First-principles data

WC gives cubic AlP (+1.6% (110) biaxial strain, out-of-plane dimension fixed) a lowest zone-centre optic mode frequency (negative when imaginary) of 415.2 cm^-1.
PET-OMAD-S (machine-learned potential) predicts that Na3Li5O4 in P-43m (remark: doubtful: the cell and its end members may not have kept one structure) has a mixing enthalpy with respect to Fm-3m Li2O and Fm-3m Na2O of 134.6 meV per atom.
PW91 predicts that ZnSe has a calculated electronic band gap of 1.1 eV. As measured, ZnSe (F-43m) has a band gap of 2.67 eV (zincblende).
PBE predicts that ordered MgS0.5Te0.5 in P-4m2 has an electron effective mass m* of 0.25 m0.